Simulation summary

Crystal; Symmetry; System; Functional; Remark; Electronic DOS in a window of about ±0.2 eV centered on the Fermi energy [states/eV per atom]
tellurium; C2/m; -; DFT-PBEsol; doubtful; 0.354
PdPt3; Pm-3m; +1.2% shear strain between [110] and [001]; DFT-PBEsol; -; 1.885